DFT results

| compound | space group | system | theory | remark | result |
|---|---|---|---|---|---|
| CsNbO3 | P4mm | - | DFT-PBEsol | - | lowest zone-center optical phonon frequency (negative if imaginary) 88.65 cm-1; mean high-frequency relative permittivity 4.315; n∞ (orientational average) 2.077; birefringence (ne − no) -0.297 |
| rock-salt barium sulfide | Fm-3m, cubic | (111)-plane biaxial strain: +1.6% | MACE-MPA-0 (machine-learned potential) | - | ΔE vs. the undeformed cell 4.079 meV atom⁻¹; mean in-plane normal stress in the tension-positive convention 1.196 GPa |
| SrNi4O8 | R-3m | - | WC | doubtful: it includes the strain energy of another functional's geometry | E_f -1.27 eV atom⁻¹ |
| Fe8Pt6CoPd | P-1, triclinic | under 10 GPa pressure | DFT-PBEsol | - | cell volume per atom 12.6 Å³ per atom |